Relaxed structures from a DFT study of these cases:
- bis(ethylcyclopentadienyl)ruthenium adsorbed on a disordered RuO2 layer on Ru(0001), with 3.8 OH per nm² (a model of ruthenium's native oxide)
- the reaction Ru(EtCp)2 → C14H17Ru* + H* (by C-H scission; Ru(EtCp)2 = bis(ethylcyclopentadienyl)ruthenium) on a disordered RuO2 layer on Ru(0001), with 3.8 OH per nm² (a model of ruthenium's native oxide)
- the reaction Ru(EtCp)2 → Ru(EtCp)* + EtCp* (Ru(EtCp)2 = bis(ethylcyclopentadienyl)ruthenium) on a disordered RuO2 layer on Ru(0001), with 3.8 OH per nm² (a model of ruthenium's native oxide)
- the reaction O-H* + Ru(EtCp)2 → O-Ru(EtCp)* + EtCpH (Ru(EtCp)2 = bis(ethylcyclopentadienyl)ruthenium) on a disordered RuO2 layer on Ru(0001), with 3.8 OH per nm² (a model of ruthenium's native oxide)

They can include metastable forms and reference structures, such as a clean host or a free molecule. Learned potentials proposed many of the starting structures, and made any amorphous part.

A slab (C14H24O35Ru92, net moment 3.9 μB), relaxed in r2SCAN+rVV10 with the first 25 atoms held:
165
Lattice="13.485 0 0 -6.7425 11.6784 0 0 0 32.5" pbc="T T F"
Ru 1.348 0.779 6
Ru 4.045 0.779 6
Ru 6.742 0.779 6
Ru 9.44 0.779 6
Ru 12.136 0.779 6
Ru 0 3.114 6
Ru 2.697 3.114 6
Ru 5.394 3.114 6
Ru 8.091 3.114 6
Ru 10.788 3.114 6
Ru -1.348 5.45 6
Ru 1.348 5.45 6
Ru 4.045 5.45 6
Ru 6.742 5.45 6
Ru 9.44 5.45 6
Ru -2.697 7.786 6
Ru 0 7.786 6
Ru 2.697 7.786 6
Ru 5.394 7.786 6
Ru 8.091 7.786 6
Ru -4.045 10.121 6
Ru -1.348 10.121 6
Ru 1.348 10.121 6
Ru 4.045 10.121 6
Ru 6.742 10.121 6
Ru 5.387 1.561 8.031
Ru 1.337 3.898 8.025
Ru 4.036 3.902 8.04
Ru 9.433 3.88 8.014
Ru -2.681 6.225 8.022
Ru -0.019 6.244 8.034
Ru -4.043 8.545 8.04
Ru -1.346 8.57 8.05
Ru 1.353 8.568 8.034
Ru 6.744 8.559 8.017
Ru -5.373 10.916 8.038
Ru -2.7 10.889 8.039
Ru 0.004 1.539 8.068
Ru 8.099 1.547 8.067
Ru 10.783 1.543 8.074
Ru 2.668 1.566 8.072
Ru -1.36 3.895 8.058
Ru 6.745 3.881 8.063
Ru 2.73 6.234 8.051
Ru 5.412 6.207 8.074
Ru 8.074 6.236 8.055
Ru 4.073 8.59 8.064
Ru -0.001 10.894 8.061
Ru 2.714 10.888 8.102
Ru 5.393 10.915 8.069
Ru 9.439 5.42 10.037
Ru 1.345 5.528 10.027
Ru 6.684 0.755 10.114
Ru 4.034 0.871 10.101
Ru 5.386 3.087 10.109
Ru 8.095 3.057 10.115
Ru 10.742 3.092 10.058
Ru -0.033 3.187 10.076
Ru 2.604 3.171 10.136
Ru 6.775 5.359 10.149
Ru -2.689 7.738 10.086
Ru 5.43 7.695 10.142
Ru -0.016 7.798 10.112
Ru 2.773 7.794 10.091
Ru 8.168 7.78 10.128
Ru 1.25 10.027 10.148
Ru -3.991 10.066 10.104
Ru 6.826 10.253 10.064
Ru 1.311 0.831 10.212
Ru 12.168 0.81 10.189
Ru 9.433 0.85 10.203
Ru -1.302 5.441 10.168
Ru 4.102 5.455 10.159
Ru -1.3 10.126 10.158
Ru 4.258 10.049 10.281
O 2.606 10.768 11.387
O -0.599 4.282 11.77
O -2.717 9.888 11.823
O 6.574 0.575 12.039
O 3.985 1.31 11.976
O 8.879 2.188 11.956
O 9.505 5.118 11.956
O 1.19 6.098 11.992
O 5.718 7.374 12.037
O 2.239 3.475 12.1
O 8.462 7.656 12.127
O 2.969 7.97 12.057
O 1.29 1.013 12.246
O 11.888 1.107 12.213
Ru 6.827 8.923 12.241
O 5.081 9.947 12.219
Ru 4.112 3.271 12.344
O 6.892 4.781 12.299
Ru -3.92 11.507 12.345
O 4.164 5.289 12.392
Ru 6.52 11.357 12.386
Ru 6.855 2.476 12.46
Ru -2.991 8.042 12.631
Ru -2.152 5.512 12.71
Ru -0.277 7.499 12.673
Ru 1.68 9.383 12.672
Ru -0.812 10.449 12.789
O -5.402 10.259 12.913
Ru 0.863 4.56 13.143
Ru 2.667 6.453 13.248
O 10.998 3.687 13.311
Ru 8.255 5.866 13.261
Ru 5.798 5.976 13.486
O 5.33 2.739 13.559
O -1.43 8.709 13.595
Ru 12.077 2.107 13.819
Ru 9.319 2.791 13.779
O -0.538 5.84 13.785
O -3.391 6.547 13.822
O 1.291 7.837 13.821
O 0.755 10.573 13.808
O -2.451 11.268 13.866
O 0.123 3.035 14.05
H 4.539 0.49 14.132
H 7.739 0.77 14.096
O 7.651 1.737 14.235
H 3.772 9.457 14.209
O 4.273 7.018 14.304
O 7.135 7.05 14.333
O 12.954 0.342 14.379
O 8.437 4.291 14.355
O 2.31 4.879 14.562
O 10.556 1.936 14.896
H 5.583 11.452 14.85
H 6.408 4.162 14.991
O 5.683 4.808 14.987
C 4.04 9.814 15.194
H 4.209 7.237 15.259
H 1.93 5.159 15.406
H 6.044 8.826 15.493
H 2.343 11.135 15.789
C 5.267 9.479 15.868
C 3.311 10.717 16.021
H 1.383 7.148 16.147
H 3.758 5.878 16.658
C 2.023 7.278 17.009
Ru 3.582 8.818 17.077
C 5.278 10.189 17.107
C 4.072 10.957 17.209
C 3.286 6.646 17.259
H 5.986 5.739 17.424
H 8.564 0.951 17.562
H 6.497 7.405 17.648
H 6.067 10.164 17.844
H 10.982 1.181 18.1
C 1.76 8.169 18.089
C 6.239 6.486 18.178
H 0.885 8.794 18.189
C 10.471 0.232 18.309
C 8.979 0.491 18.461
C 3.813 7.157 18.49
H 1.698 11.237 18.641
H 7.125 6.138 18.71
C 2.858 8.095 18.998
C 5.087 6.729 19.148
H 4.149 11.537 19.247
H 8.786 1.166 19.295
H 4.887 5.811 19.714
H 5.369 7.486 19.886
H 2.964 8.656 19.915

A slab (C14H24O35Ru92, net moment 2.4 μB), relaxed in r2SCAN+rVV10 with the first 25 atoms held:
165
Lattice="13.485 0 0 -6.7425 11.6784 0 0 0 32.5" pbc="T T F"
Ru 1.348 0.779 6
Ru 4.045 0.779 6
Ru 6.742 0.779 6
Ru 9.44 0.779 6
Ru 12.136 0.779 6
Ru 0 3.114 6
Ru 2.697 3.114 6
Ru 5.394 3.114 6
Ru 8.091 3.114 6
Ru 10.788 3.114 6
Ru -1.348 5.45 6
Ru 1.348 5.45 6
Ru 4.045 5.45 6
Ru 6.742 5.45 6
Ru 9.44 5.45 6
Ru -2.697 7.786 6
Ru 0 7.786 6
Ru 2.697 7.786 6
Ru 5.394 7.786 6
Ru 8.091 7.786 6
Ru -4.045 10.121 6
Ru -1.348 10.121 6
Ru 1.348 10.121 6
Ru 4.045 10.121 6
Ru 6.742 10.121 6
Ru 5.387 1.561 8.03
Ru 1.338 3.9 8.026
Ru 4.035 3.902 8.041
Ru 9.433 3.879 8.014
Ru -2.68 6.225 8.022
Ru -0.017 6.245 8.034
Ru -4.043 8.545 8.039
Ru 1.353 8.567 8.036
Ru 6.743 8.558 8.017
Ru -5.373 10.916 8.039
Ru -2.701 10.889 8.038
Ru 0.005 1.539 8.066
Ru 8.098 1.548 8.067
Ru 10.783 1.544 8.073
Ru 2.668 1.566 8.073
Ru -1.36 3.895 8.057
Ru 6.745 3.881 8.063
Ru 2.73 6.236 8.053
Ru 5.411 6.208 8.076
Ru 8.072 6.236 8.053
Ru -1.346 8.57 8.05
Ru 4.073 8.59 8.067
Ru -0.001 10.894 8.06
Ru 2.714 10.888 8.103
Ru 5.393 10.914 8.069
Ru 9.437 5.42 10.032
Ru 1.345 5.528 10.03
Ru 6.683 0.755 10.114
Ru 4.036 0.872 10.102
Ru 5.382 3.089 10.107
Ru 8.099 3.06 10.114
Ru 10.743 3.092 10.058
Ru -0.031 3.189 10.076
Ru 2.604 3.171 10.136
Ru 6.773 5.357 10.15
Ru -2.689 7.738 10.086
Ru 5.427 7.694 10.147
Ru -0.016 7.798 10.114
Ru 2.775 7.794 10.1
Ru 8.166 7.779 10.124
Ru 1.251 10.029 10.148
Ru -3.994 10.064 10.102
Ru 6.823 10.255 10.062
Ru 1.311 0.833 10.212
Ru 9.433 0.849 10.201
Ru 12.167 0.81 10.184
Ru -1.302 5.439 10.165
Ru 4.103 5.454 10.16
Ru -1.301 10.126 10.157
Ru 4.255 10.05 10.283
O 2.61 10.77 11.386
O -0.581 4.277 11.77
O -2.708 9.894 11.819
O 8.87 2.181 11.948
O 9.498 5.118 11.95
O 6.571 0.571 12.038
O 3.992 1.317 11.978
O 1.193 6.099 11.998
O 5.699 7.378 12.049
O 2.243 3.475 12.108
O 8.451 7.654 12.122
O 2.988 7.971 12.074
O 1.291 1.014 12.245
O 11.892 1.103 12.209
Ru 6.819 8.922 12.236
O 5.078 9.953 12.238
Ru 4.114 3.273 12.346
O 6.878 4.784 12.292
Ru -3.913 11.512 12.334
O 4.156 5.295 12.408
Ru 6.521 11.355 12.382
Ru 6.853 2.467 12.461
Ru -2.999 8.048 12.627
Ru -2.153 5.507 12.704
Ru -0.271 7.502 12.674
Ru 1.691 9.384 12.672
Ru -0.805 10.445 12.788
O -5.389 10.254 12.886
Ru 0.863 4.562 13.154
O 10.992 3.677 13.287
Ru 8.247 5.858 13.254
Ru 2.666 6.462 13.253
Ru 5.784 5.986 13.491
O 5.327 2.73 13.583
O -1.432 8.709 13.586
Ru 12.071 2.105 13.812
Ru 9.313 2.784 13.769
O -0.545 5.841 13.786
O -3.394 6.543 13.814
O 1.3 7.84 13.826
O 0.763 10.567 13.806
O -2.455 11.268 13.874
O 0.116 3.039 14.045
H 4.542 0.493 14.121
H 7.743 0.763 14.111
O 7.649 1.733 14.229
O 8.442 4.288 14.34
O 7.154 7.034 14.33
O 12.949 0.334 14.389
O 4.281 6.999 14.441
O 2.267 4.933 14.615
H 5.887 3.939 14.846
O 10.553 1.936 14.89
H 5.594 11.451 14.884
O 5.647 4.86 15.036
H -5.424 9.819 15.096
H 4.217 6.523 15.285
H 1.816 5.274 15.399
H 5.62 8.69 15.448
H 9.356 6.426 15.981
H -1.893 7.26 16.037
H -2.766 8.785 16.017
C 7.49 9.805 16.011
C 6.189 9.232 16.19
C -2.054 8.187 16.591
H -1.106 8.727 16.612
H 6.992 5.47 16.824
H 2.25 0.506 16.937
H -3.515 10.738 16.917
C 8.943 6.552 16.97
C -5.585 10.408 17.241
C 7.688 6.04 17.424
C -4.346 11.22 17.44
Ru 7.638 8.235 17.508
C 5.802 9.447 17.545
C -3.926 7.284 18.03
C -2.572 7.92 17.999
H 4.878 9.127 18
C 6.855 10.164 18.19
H -1.871 7.261 18.527
H -2.599 8.849 18.577
C 7.515 6.453 18.778
C -3.992 11.46 18.901
H 3.7 0.311 18.988
C 8.66 7.227 19.146
H 6.863 10.465 19.227
H 1.989 0.384 19.4
H 6.669 6.229 19.409
H -3.906 10.516 19.444
H 8.826 7.694 20.106

A slab (C14H24O35Ru92, net moment 4.1 μB), relaxed in r2SCAN+rVV10 with the first 25 atoms held:
165
Lattice="13.485 0 0 -6.7425 11.6784 0 0 0 32.5" pbc="T T F"
Ru 1.348 0.779 6
Ru 4.045 0.779 6
Ru 6.742 0.779 6
Ru 9.44 0.779 6
Ru 12.136 0.779 6
Ru 0 3.114 6
Ru 2.697 3.114 6
Ru 5.394 3.114 6
Ru 8.091 3.114 6
Ru 10.788 3.114 6
Ru -1.348 5.45 6
Ru 1.348 5.45 6
Ru 4.045 5.45 6
Ru 6.742 5.45 6
Ru 9.44 5.45 6
Ru -2.697 7.786 6
Ru 0 7.786 6
Ru 2.697 7.786 6
Ru 5.394 7.786 6
Ru 8.091 7.786 6
Ru -4.045 10.121 6
Ru -1.348 10.121 6
Ru 1.348 10.121 6
Ru 4.045 10.121 6
Ru 6.742 10.121 6
Ru 5.386 1.561 8.028
Ru 1.338 3.899 8.027
Ru 4.035 3.901 8.041
Ru 9.433 3.88 8.014
Ru -2.68 6.225 8.022
Ru -0.018 6.244 8.035
Ru -4.043 8.545 8.039
Ru -1.345 8.569 8.048
Ru 1.355 8.567 8.037
Ru 6.744 8.558 8.017
Ru -5.374 10.917 8.038
Ru -2.701 10.889 8.037
Ru 0.008 1.537 8.07
Ru 8.099 1.548 8.065
Ru 10.781 1.545 8.072
Ru 2.664 1.564 8.074
Ru -1.36 3.896 8.058
Ru 6.745 3.882 8.062
Ru 2.73 6.236 8.055
Ru 5.411 6.208 8.075
Ru 8.074 6.237 8.054
Ru 4.073 8.59 8.068
Ru 0 10.893 8.058
Ru 2.713 10.887 8.104
Ru 5.392 10.913 8.067
Ru 9.44 5.421 10.036
Ru 1.345 5.528 10.032
Ru 6.685 0.756 10.107
Ru 4.034 0.873 10.098
Ru 5.391 3.087 10.107
Ru 8.094 3.059 10.113
Ru 10.741 3.094 10.057
Ru -0.031 3.189 10.076
Ru 2.601 3.168 10.137
Ru 6.775 5.362 10.148
Ru -2.687 7.741 10.084
Ru 5.432 7.698 10.145
Ru -0.015 7.797 10.115
Ru 2.777 7.791 10.104
Ru 8.167 7.782 10.125
Ru -3.991 10.066 10.102
Ru 6.821 10.253 10.061
Ru 1.304 0.831 10.243
Ru 12.161 0.811 10.176
Ru 9.432 0.852 10.2
Ru -1.303 5.44 10.17
Ru 4.102 5.455 10.161
Ru 1.25 10.028 10.15
Ru -1.3 10.127 10.151
Ru 4.255 10.052 10.283
O 2.612 10.767 11.386
O -0.589 4.275 11.773
O -2.705 9.897 11.817
O 6.587 0.584 12.031
O 3.985 1.319 11.97
O 8.875 2.191 11.953
O 9.506 5.127 11.956
O 1.196 6.088 12.003
O 5.698 7.398 12.049
O 2.242 3.475 12.106
O 8.464 7.668 12.123
O 2.995 7.953 12.079
O 11.888 1.11 12.194
Ru 6.826 8.93 12.246
O 5.085 9.969 12.236
O 1.295 1.038 12.273
Ru 4.114 3.282 12.338
O 6.887 4.814 12.287
Ru -3.918 11.51 12.334
O 4.163 5.294 12.407
Ru 6.53 11.37 12.372
Ru 6.853 2.484 12.459
Ru -2.985 8.05 12.622
Ru -2.149 5.516 12.71
Ru -0.262 7.494 12.677
Ru 1.706 9.37 12.671
Ru -0.787 10.45 12.768
O -5.395 10.268 12.916
Ru 0.86 4.549 13.157
O 10.99 3.691 13.311
Ru 8.255 5.885 13.255
Ru 2.67 6.446 13.261
Ru 5.795 5.997 13.487
O 5.326 2.748 13.559
O -1.418 8.717 13.58
Ru 12.046 2.098 13.804
Ru 9.302 2.802 13.774
O -0.538 5.834 13.791
O -3.385 6.558 13.82
O 1.306 7.833 13.831
O 0.777 10.567 13.795
O -2.383 11.305 13.84
H 4.614 0.546 14.023
O 0.113 3.009 14.031
H 7.743 0.78 14.113
O 7.639 1.747 14.239
O 7.137 7.073 14.321
O 12.843 0.264 14.385
O 8.428 4.309 14.352
O 4.282 6.981 14.442
O 2.279 4.897 14.607
H 5.366 11.408 14.718
H -3.847 9.58 14.837
O 10.532 1.928 14.887
H 2.589 1.636 14.951
H 6.486 4.24 15.015
O 5.707 4.823 14.992
H 4.227 6.554 15.31
H 1.844 5.21 15.412
H 5.31 1.028 15.848
H -1.724 7.379 15.827
C -4.069 9.526 15.892
H 7.186 9.6 15.927
H -1.321 9.891 15.872
C 2.506 1.542 16.025
H 5.174 2.725 16.211
H 0.301 1.367 16.291
H -0.115 7.82 16.397
C -5.369 9.553 16.473
C 5.035 1.727 16.644
C -1.18 7.876 16.632
C 1.278 1.425 16.742
C -1.619 9.339 16.766
C -3.097 9.445 16.94
C 3.583 1.571 16.969
Ru -4.274 11.321 17.136
H 7.011 1.61 17.494
H -1.368 7.326 17.557
H -1.115 9.801 17.619
C 5.974 1.53 17.824
C -5.211 9.505 17.892
C 1.588 1.363 18.134
C -3.812 9.444 18.178
H 5.837 0.546 18.277
C 3.008 1.444 18.273
H 5.809 2.285 18.595
H 7.479 9.518 18.622
H 0.878 1.268 18.942
H 3.554 1.428 19.203
H -3.365 9.392 19.159

A slab (C14H24O35Ru92, net moment 1.7 μB), relaxed in r2SCAN+rVV10 with the first 25 atoms held:
165
Lattice="13.485 0 0 -6.7425 11.6784 0 0 0 32.5" pbc="T T F"
Ru 1.348 0.779 6
Ru 4.045 0.779 6
Ru 6.742 0.779 6
Ru 9.44 0.779 6
Ru 12.136 0.779 6
Ru 0 3.114 6
Ru 2.697 3.114 6
Ru 5.394 3.114 6
Ru 8.091 3.114 6
Ru 10.788 3.114 6
Ru -1.348 5.45 6
Ru 1.348 5.45 6
Ru 4.045 5.45 6
Ru 6.742 5.45 6
Ru 9.44 5.45 6
Ru -2.697 7.786 6
Ru 0 7.786 6
Ru 2.697 7.786 6
Ru 5.394 7.786 6
Ru 8.091 7.786 6
Ru -4.045 10.121 6
Ru -1.348 10.121 6
Ru 1.348 10.121 6
Ru 4.045 10.121 6
Ru 6.742 10.121 6
Ru 5.388 1.561 8.032
Ru 1.337 3.896 8.021
Ru 4.037 3.902 8.039
Ru 9.432 3.877 8.012
Ru -2.683 6.227 8.021
Ru -0.02 6.244 8.025
Ru 2.732 6.238 8.049
Ru -4.044 8.547 8.041
Ru -1.347 8.57 8.046
Ru 1.357 8.573 8.041
Ru 6.742 8.561 8.018
Ru -5.374 10.917 8.038
Ru -2.699 10.89 8.039
Ru 0.001 1.538 8.064
Ru 8.096 1.547 8.07
Ru 10.782 1.543 8.074
Ru 2.667 1.567 8.07
Ru -1.361 3.894 8.055
Ru 6.745 3.881 8.06
Ru 5.411 6.21 8.075
Ru 8.072 6.238 8.051
Ru 4.074 8.592 8.072
Ru 0.006 10.891 8.071
Ru 2.712 10.886 8.104
Ru 5.392 10.915 8.071
Ru 9.435 5.42 10.028
Ru 1.346 5.527 10.015
Ru 6.686 0.754 10.119
Ru 4.033 0.87 10.094
Ru 5.384 3.089 10.108
Ru 8.101 3.058 10.118
Ru 10.744 3.092 10.058
Ru -0.031 3.189 10.07
Ru 2.605 3.171 10.13
Ru 6.775 5.359 10.144
Ru -2.69 7.741 10.092
Ru -0.015 7.794 10.104
Ru 2.773 7.792 10.101
Ru 8.158 7.783 10.12
Ru -3.989 10.064 10.106
Ru -1.304 10.127 10.147
Ru 6.823 10.255 10.069
Ru 1.307 0.837 10.204
Ru 9.43 0.844 10.203
Ru 12.163 0.812 10.193
Ru -1.301 5.439 10.152
Ru 4.103 5.453 10.157
Ru 5.425 7.696 10.152
Ru 1.249 10.018 10.183
Ru 4.249 10.056 10.294
O 2.603 10.762 11.416
O -0.581 4.286 11.752
O -2.748 9.93 11.825
O 8.865 2.183 11.947
O 9.489 5.149 11.944
O 3.982 1.303 11.972
O 1.189 6.099 11.968
O 6.581 0.572 12.051
O 2.242 3.471 12.098
O 5.672 7.395 12.06
O 8.426 7.673 12.121
O 2.963 7.963 12.069
O 1.261 1.025 12.239
O 11.865 1.109 12.217
Ru 6.801 8.935 12.248
O 5.059 9.96 12.234
Ru 4.114 3.264 12.341
O 6.886 4.805 12.277
Ru -3.948 11.524 12.345
O 4.158 5.28 12.39
Ru 6.497 11.364 12.396
Ru 6.85 2.479 12.463
Ru -0.28 7.502 12.636
Ru -3.033 8.08 12.616
Ru -2.163 5.547 12.684
Ru 1.702 9.402 12.776
Ru -0.844 10.472 12.794
O -5.423 10.267 12.924
Ru 0.858 4.566 13.13
O 10.991 3.703 13.215
Ru 8.241 5.891 13.247
Ru 2.651 6.431 13.234
Ru 5.784 5.967 13.479
O 5.321 2.729 13.565
O -1.449 8.703 13.555
Ru 12.078 2.159 13.798
Ru 9.325 2.836 13.753
O -0.55 5.841 13.761
O -3.401 6.574 13.805
O 1.247 7.791 13.809
O 0.638 10.521 13.87
O -2.482 11.281 13.884
O 0.134 3.064 14.044
H 3.892 8.997 14.029
H 4.51 0.505 14.139
H 3.767 11.64 14.12
H 7.745 0.822 14.172
O 7.657 1.791 14.258
O 8.434 4.331 14.335
O 7.116 7.054 14.325
O 12.987 0.407 14.374
O 4.263 6.875 14.459
O 2.265 4.898 14.592
C 3.264 9.564 14.703
O 10.589 2.105 14.923
C 3.356 10.987 14.868
H 5.661 11.525 14.931
H 6.429 4.162 15.004
O 5.694 4.797 14.986
H 4.209 6.371 15.286
H 1.808 5.224 15.379
C 2.595 9.05 15.872
H 6.752 8.374 16.03
H 2.372 8.014 16.062
C 2.682 11.344 16.067
H -6.296 11.016 16.314
H 9.281 0.668 16.439
Ru 4.388 10.03 16.558
C 2.193 10.148 16.684
C 6.327 9.013 16.792
H 11.79 1.702 16.914
C 6.534 10.419 16.929
H 0.063 1.602 16.998
C -0.844 1.708 17.596
H 0.329 10.373 17.635
C 5.429 8.599 17.818
H 0.875 7.975 17.942
C 1.35 10.092 17.917
H 5.076 7.592 17.981
C 5.764 10.891 18.04
H -0.808 2.681 18.088
C 12.506 0.59 18.621
C 1.327 8.727 18.592
C 5.079 9.755 18.584
H 1.694 10.859 18.617
H 2.337 8.395 18.84
H 11.589 0.725 19.203
H -0.152 0.649 19.34
H 4.415 9.78 19.436
H 0.742 8.759 19.511

A slab (C14H24O35Ru92, net moment 3.6 μB), relaxed in r2SCAN+rVV10 with the first 25 atoms held:
165
Lattice="13.485 0 0 -6.7425 11.6784 0 0 0 32.5" pbc="T T F"
Ru 1.348 0.779 6
Ru 4.045 0.779 6
Ru 6.742 0.779 6
Ru 9.44 0.779 6
Ru 12.136 0.779 6
Ru 0 3.114 6
Ru 2.697 3.114 6
Ru 5.394 3.114 6
Ru 8.091 3.114 6
Ru 10.788 3.114 6
Ru -1.348 5.45 6
Ru 1.348 5.45 6
Ru 4.045 5.45 6
Ru 6.742 5.45 6
Ru 9.44 5.45 6
Ru -2.697 7.786 6
Ru 0 7.786 6
Ru 2.697 7.786 6
Ru 5.394 7.786 6
Ru 8.091 7.786 6
Ru -4.045 10.121 6
Ru -1.348 10.121 6
Ru 1.348 10.121 6
Ru 4.045 10.121 6
Ru 6.742 10.121 6
Ru 5.387 1.56 8.03
Ru 1.337 3.898 8.024
Ru 4.036 3.902 8.039
Ru 9.432 3.879 8.014
Ru -2.681 6.226 8.021
Ru -0.018 6.245 8.033
Ru -4.043 8.545 8.04
Ru -1.346 8.57 8.05
Ru 1.355 8.568 8.037
Ru 6.744 8.558 8.018
Ru -5.374 10.916 8.039
Ru -2.701 10.889 8.039
Ru 0.005 1.538 8.068
Ru 8.098 1.548 8.067
Ru 10.782 1.544 8.073
Ru 2.667 1.564 8.071
Ru -1.36 3.895 8.057
Ru 6.745 3.881 8.062
Ru 2.731 6.237 8.052
Ru 5.411 6.209 8.075
Ru 8.074 6.237 8.054
Ru 4.073 8.59 8.069
Ru -0.001 10.894 8.06
Ru 2.714 10.888 8.104
Ru 5.393 10.913 8.069
Ru 9.438 5.419 10.035
Ru 1.345 5.528 10.024
Ru 6.682 0.755 10.115
Ru 4.033 0.871 10.1
Ru 5.383 3.088 10.107
Ru 8.097 3.059 10.115
Ru 10.742 3.092 10.057
Ru -0.032 3.188 10.076
Ru 2.605 3.169 10.129
Ru 6.774 5.36 10.147
Ru -2.688 7.739 10.087
Ru 5.429 7.696 10.148
Ru -0.015 7.798 10.111
Ru 2.777 7.794 10.103
Ru 8.166 7.78 10.126
Ru 1.25 10.029 10.149
Ru -3.993 10.065 10.104
Ru 6.823 10.254 10.065
Ru 1.31 0.83 10.22
Ru 12.166 0.81 10.183
Ru 9.432 0.85 10.203
Ru -1.302 5.441 10.164
Ru 4.102 5.456 10.157
Ru -1.301 10.126 10.158
Ru 4.256 10.051 10.286
O 2.608 10.768 11.389
O -0.608 4.285 11.765
O -2.713 9.892 11.822
O 6.57 0.571 12.04
O 3.989 1.308 11.977
O 8.868 2.184 11.952
O 9.496 5.116 11.953
O 1.192 6.097 11.984
O 2.244 3.467 12.089
O 5.693 7.39 12.052
O 8.454 7.657 12.125
O 2.992 7.97 12.08
O 11.889 1.104 12.206
Ru 6.821 8.925 12.245
O 5.08 9.96 12.237
O 1.295 1.017 12.255
Ru 4.117 3.268 12.344
O 6.881 4.802 12.286
Ru -3.916 11.507 12.346
O 4.164 5.288 12.386
Ru 6.525 11.359 12.38
Ru 6.846 2.469 12.464
Ru -2.996 8.046 12.629
Ru -2.16 5.509 12.701
Ru -0.27 7.498 12.67
Ru 1.691 9.373 12.671
Ru -0.804 10.443 12.791
O -5.399 10.258 12.911
Ru 0.868 4.551 13.13
Ru 2.67 6.439 13.24
O 10.988 3.682 13.307
Ru 8.248 5.87 13.256
Ru 5.791 5.984 13.487
O 5.324 2.739 13.57
O -1.429 8.703 13.59
Ru 12.058 2.099 13.81
Ru 9.305 2.789 13.774
O -0.543 5.834 13.766
O -3.394 6.548 13.817
O 1.303 7.823 13.821
O 0.766 10.561 13.804
O -2.449 11.261 13.867
O 0.126 3.013 14.011
H 4.541 0.479 14.145
H 7.735 0.772 14.125
O 7.64 1.742 14.236
O 8.428 4.295 14.349
O 7.132 7.051 14.325
O 12.913 0.305 14.393
O 4.272 6.955 14.444
O 2.357 4.84 14.49
H 5.496 11.436 14.817
O 10.536 1.917 14.884
H 6.437 4.189 15.014
O 5.691 4.811 14.994
H 4.206 6.504 15.3
H 2.049 4.995 15.416
H 1.748 2.636 15.612
H 0.12 6.263 15.819
H -2.235 5.645 15.979
H -1.368 4.118 16.122
H 4.106 3.761 16.328
C 2.091 2.819 16.62
C -2.086 4.775 16.62
H 2.473 7.294 16.623
H 10.446 4.25 16.695
C 0.501 6.258 16.83
H -6.007 11.647 16.832
H -0.57 2.093 17.001
C 3.338 3.405 17.002
C 1.754 6.797 17.258
C 0.24 0.246 17.764
C 0.051 1.763 17.84
C 1.359 2.481 17.8
Ru 1.701 4.657 17.781
H 6.019 11.412 17.803
C -1.575 5.179 17.996
C -0.199 5.768 17.975
C 3.384 3.43 18.428
H -2.258 5.917 18.434
H -5.892 11.564 18.594
H -1.585 4.32 18.675
C 1.84 6.64 18.674
H -0.486 2.028 18.755
C 2.167 2.862 18.918
H 4.193 3.814 19.03
C 0.638 6.004 19.113
H 2.661 6.951 19.301
H 1.895 2.743 19.957
H 0.395 5.746 20.133
